{"formula": "Ag2Ga2Te3Se", "sg": "C2", "xc": "G0W0 with spin-orbit coupling", "computed band gap [eV]": 1.2}
{"formula": "AgCd₂InS₄", "sg": "Cm, #8", "xc": "DD-r2SCANH with spin-orbit coupling", "computed band gap [eV]": 1.6}
{"formula": "SrAg₂SiSe₄", "sg": "I222, #23", "xc": "r2SCAN+rVV10", "computed band gap [eV]": 0.5}
{"formula": "Ca₂₃ZnTi₄O₃₂", "sg": "Cmmm, #65", "xc": "PBE0", "computed band gap [eV]": 5.9}
{"formula": "Lu₈Y₇FeO₁₆(O₂)₈", "sg": "Cm, #8", "xc": "PBE0", "computed band gap [eV]": 4.5}
{"formula": "In4TiO8", "sg": "C2/m", "xc": "HSE06", "computed band gap [eV]": 3.2}
{"formula": "Ba₈TiW₁₆O₅₁(TeO₃)₇", "sg": "Cm, #8", "xc": "HSE06", "computed band gap [eV]": 4.1}
{"formula": "Zr₁₅WO₃₂", "sg": "I4̄2m, #121", "xc": "HSE06", "computed band gap [eV]": 2.6}